DFT results

C$_4$H$_{12}$N$_{12}$Na$_2$O$_6$ (C2/m), free carriers (electrons)
functional: r2SCAN + spin-orbit coupling
remark: The electrons are so heavy that they may hop rather than move in bands, which the calculation assumes
highest power factor over relaxation time (300 K): 0.60 ×10¹⁰ W/(m K² s)
highest power factor over relaxation time (600 K): 0.31 ×10¹⁰ W/(m K² s)
highest power factor over relaxation time (900 K): 0.21 ×10¹⁰ W/(m K² s)

rhombohedral BiI$_3$, positive charge carriers (holes)
functional: r2SCAN + spin-orbit coupling
highest power factor over relaxation time (300 K): 14 ×10¹⁰ W/(m K² s)
highest power factor over relaxation time (600 K): 17 ×10¹⁰ W/(m K² s)
highest power factor over relaxation time (900 K): 18 ×10¹⁰ W/(m K² s)

BaAu$_2$SiSe$_3$S (P1), positive charge carriers (holes)
functional: HSE06 + spin-orbit coupling
highest power factor over relaxation time (300 K): 3.3 ×10¹⁰ W/(m K² s)
highest power factor over relaxation time (600 K): 8.6 ×10¹⁰ W/(m K² s)
highest power factor over relaxation time (900 K): 14 ×10¹⁰ W/(m K² s)

low-temperature monoclinic BiPO$_4$, positive charge carriers (holes)
functional: r2SCAN + spin-orbit coupling
highest power factor over relaxation time (300 K): 11 ×10¹⁰ W/(m K² s)
highest power factor over relaxation time (600 K): 21 ×10¹⁰ W/(m K² s)
highest power factor over relaxation time (900 K): 24 ×10¹⁰ W/(m K² s)

Cu$_3$AsSeS$_3$ (Cm), positive charge carriers (holes)
functional: HSE06 + spin-orbit coupling
highest power factor over relaxation time (300 K): 15 ×10¹⁰ W/(m K² s)
highest power factor over relaxation time (600 K): 47 ×10¹⁰ W/(m K² s)
highest power factor over relaxation time (900 K): 84 ×10¹⁰ W/(m K² s)

BaAsF (Cmcm), free carriers (electrons)
functional: r2SCAN + spin-orbit coupling
remark: The undoped crystal's own electrons and holes change the coefficient by 10 μV/K or more up to 10²¹ per cm³ at 300 K, up to 10²¹ at 600 K and up to 10²¹ at 900 K, and the second set's often at heavier doping and lower temperature too. Those values, of which some even have their sign reversed, hang on the overlap, and on giving electrons and holes the same relaxation time. r2SCAN can close a real gap. HSE06 gives these bands no gap
highest power factor over relaxation time (300 K): 0.92 ×10¹⁰ W/(m K² s)

1T-TiS2 (P-3m1), holes
functional: HSE06 + spin-orbit coupling
highest power factor over relaxation time (300 K): 12 ×10¹⁰ W/(m K² s)
highest power factor over relaxation time (600 K): 38 ×10¹⁰ W/(m K² s)
highest power factor over relaxation time (900 K): 67 ×10¹⁰ W/(m K² s)

CdZnSe2 (R3m), electrons
functional: r2SCAN + spin-orbit coupling
highest power factor over relaxation time (300 K): 1.3 ×10¹⁰ W/(m K² s)
highest power factor over relaxation time (600 K): 3.6 ×10¹⁰ W/(m K² s)
highest power factor over relaxation time (900 K): 6.5 ×10¹⁰ W/(m K² s)